Compound  System  Method  Remark  Result
Co(Me-amd)2 adsorbed on Si-terminated CoSi2(111)  Me-amd: N,N'-dimethylacetamidinate  RPBE//rev-vdW-DF2  the same calculation in rev-vdW-DF2 missed its lab check  E_ad (negative = bound) -1.79 eV; formation energy ΔE_f with respect to solid cobalt and gaseous CH₄, NH₃ and H₂ 10.46 eV
NH₃ on N-precovered Ru(0001) (5.9 N/nm²)  A = 1.02 nm²  r2SCAN+rVV10//rev-vdW-DF2  the same calculation in rev-vdW-DF2 missed its lab check on clean surfaces  E_ad (negative = bound) -1.69 eV; adsorption energy difference from the bare surface (positive if weaker) -0.38 eV
2,2,6,6-tetramethyl-3,5-heptanedione (enol) adsorbed on Si0.5Ge0.5(100)-(2×1), with one H on each dimer atom  non-dissociative adsorption, θ = 0.41 nm⁻²  RPBE-D3//r2SCAN+rVV10  not checked against measurements; one random arrangement of the alloy; at best metastable, as a reacted form is lower in r2SCAN+rVV10  energy of adsorption, negative when adsorption is favorable -0.48 eV
Pt(111) with adsorbed HfCl₄ and no other surface species or termination layer  non-dissociative adsorption, θ = 0.94 nm⁻²  RPA@PBEsol//r2SCAN+rVV10  not checked against measurements  energy of adsorption, negative when adsorption is favorable -1.71 eV
adsorbed GeH₄ on the hydroxylated (1̄11) surface of monoclinic ZrO₂, with 4.5 bridging OH groups per nm²  non-dissociative adsorption, θ = 0.75 nm⁻²  r2SCAN+rVV10  not checked against measurements  energy of adsorption, negative when adsorption is favorable -0.41 eV
AlMe2Cl on the clean, unpassivated GaP(110) surface  non-dissociative adsorption, θ = 0.80 nm⁻²  r2SCAN+rVV10  this method missed its lab check; counts from the monomer, though the vapour can be largely dimers  energy of adsorption, negative when adsorption is favorable -1.81 eV
Al(CH₃)ClI on the Al/Sc-terminated (111) surface of Al₃Sc  -  rev-vdW-DF2  this method missed its lab check; some starts fell apart, so it may be short-lived  E_ad (negative = bound) -2.08 eV; E_form (ref. Al(s), CH₄(g), HCl(g), HI(g), H₂(g)) -3.49 eV
Mo(NMe2)4 adsorbed on Si(100)-(2×1), with one OH and one H on each dimer, and every OH on the same side of the row  non-dissociative adsorption, θ = 0.85 nm⁻²  RPBE-D3//r2SCAN+rVV10  not checked against measurements; the gap nearly closes, so it's sensitive to the cell and method  energy of adsorption, negative when adsorption is favorable -0.81 eV
AlCl₃ on the Al-terminated CuAl₂(001) slab (θ phase, initial Cl adatom density 8.2 per nm²)  A = 1.46 nm²  r2SCAN+rVV10//rev-vdW-DF2  the same calculation in rev-vdW-DF2 missed its lab check on clean surfaces; the surface itself rearranges; the layer rearranges into a higher form than its reference, and a lower one may exist; an adsorbed state may be short-lived  E_ad (negative = bound) -0.42 eV; adsorption energy difference from the bare surface (positive if weaker) 1.38 eV
MoOCl₄ adspecies on the Si termination of tetragonal MoSi₂(112)  -  rev-vdW-DF2  this method missed its lab check; the surface itself rearranges  E_ad (negative = bound) -2.91 eV; formation energy ΔE_f with respect to solid molybdenum and gaseous HCl, H₂O and H₂ -3.71 eV
Mo(110) with adsorbed CO and no other surface species or termination layer  non-dissociative adsorption, θ = 0.89 nm⁻²  r2SCAN+rVV10  this method missed its lab check  energy of adsorption, negative when adsorption is favorable -2.19 eV
HF adsorbed on bare InAs(110)  coverage 0.64 per nm², intact  rev-vdW-DF2//r2SCAN+rVV10  the same calculation in r2SCAN+rVV10 missed its lab check  energy of adsorption, negative when adsorption is favorable -0.47 eV
SiH₃Cl adsorbed on Si-terminated MnP-type RhSi(011) (axes b < a < c)  -  optB88-vdW//rev-vdW-DF2  the same calculation in rev-vdW-DF2 missed its lab check; some starts fell apart, so it may be short-lived  E_ad (negative = bound) -0.55 eV; formation energy (gas-phase references: SiH₄, HCl, H₂) -1.34 eV
tricarbonyl(1,3-cyclohexadiene)ruthenium adsorbed on β-Si3N4(0001) with 6.0 NH2 and 6.0 NH per nm²  coverage 0.67 per nm², intact  r2SCAN+rVV10  not checked against measurements  energy of adsorption, negative when adsorption is favorable -0.62 eV
HfCl₄ adsorbed on OH-terminated amorphous SiO₂ (4.1 OH nm⁻²)  non-dissociative adsorption, θ = 0.69 nm⁻²  r2SCAN+rVV10  this method missed its lab check; distant slab atoms move, so it may depend on the cell's size; one small patch, and a learned potential made the glass; the surface is metastable, as it has a lower form  energy of adsorption, negative when adsorption is favorable -1.33 eV
AlCl₃ adsorption on the bare tetragonal-phase SrTiO₃(001) slab, TiO₂ termination  non-dissociative adsorption, θ = 0.83 nm⁻²  HSE06-D3//r2SCAN+rVV10  not checked against measurements; partly dissociated, with a bond stretched by over 18%; the real surface's reconstruction is left out; counts from the monomer, though the vapour can be largely dimers  energy of adsorption, negative when adsorption is favorable -4.42 eV
OH adsorbed on amorphous InGaZnO4 with 6.9 OH per nm²  coverage 0.86 per nm², intact  ωB97M-V//r2SCAN+rVV10  not checked against measurements; one small patch, and a learned potential made the glass; the surface is metastable, as it has a lower form  energy of adsorption, negative when adsorption is favorable -0.95 eV
AlH3(N(CH3)3) adsorbed on Al-terminated RuAl(100) precovered with 1.9 tmm per nm²  1.07 nm² cell, tmm: trimethylenemethane  optB88-vdW//rev-vdW-DF2  the same calculation in rev-vdW-DF2 missed its lab check on clean surfaces  E_ad (negative = bound) -2.17 eV; adsorption energy difference from the bare surface (positive if weaker) -0.09 eV
Al(CH3CH(CH2)CH3)2(CH2CHCH2) adsorbed on Al/Co-terminated CoAl(110)  -  RPBE//rev-vdW-DF2  the same calculation in rev-vdW-DF2 missed its lab check; a bond is so stretched that an adsorbate may be little more than its pieces; the program warned about an electronic state; some starts fell apart, so it may be short-lived  E_ad (negative = bound) -0.93 eV; E_f [reference phases: Al(s), CH₄(g), H₂(g)] 9.20 eV
Re(0001) with adsorbed H₂O and no other surface species or termination layer  non-dissociative adsorption, θ = 0.95 nm⁻²  r2SCAN+rVV10  this method missed its lab check  energy of adsorption, negative when adsorption is favorable -0.71 eV
SiCl4 adsorbed on fluorinated bixbyite In2O3(111), with 3.4 bridging F per nm²  coverage 0.56 per nm², intact  RPBE-D3//r2SCAN+rVV10  not checked against measurements; at best metastable, as a reacted form is lower in r2SCAN+rVV10; a bond of the surface opens  energy of adsorption, negative when adsorption is favorable -0.37 eV
CHF₃(ads) on bare α-phase Al₂O₃(0001)  non-dissociative adsorption, θ = 0.73 nm⁻²  RPBE-D3//r2SCAN+rVV10  not checked against measurements  energy of adsorption, negative when adsorption is favorable -0.61 eV
TiCpCl3 adsorbed on Si-terminated C54-TiSi2(111) precovered with 8.8 Cl per nm²  1.36 nm² cell  optB88-vdW//rev-vdW-DF2  the same calculation in rev-vdW-DF2 missed its lab check on clean surfaces; the surface itself rearranges; the layer rearranges into a lower form than its reference; the search may have missed a lower arrangement of the layer; may include a further rebuilding of the surface  E_ad (negative = bound) -0.81 eV; adsorption energy difference from the bare surface (positive if weaker) -0.10 eV
AlCl₃ adsorption on clean P4_2/mnm SnO₂(110)  non-dissociative adsorption, θ = 0.78 nm⁻²  r2SCAN+rVV10  not checked against measurements; partly dissociated, with a bond stretched by over 18%; depends on the slab's thickness; counts from the monomer, though the vapour can be largely dimers  energy of adsorption, negative when adsorption is favorable -3.47 eV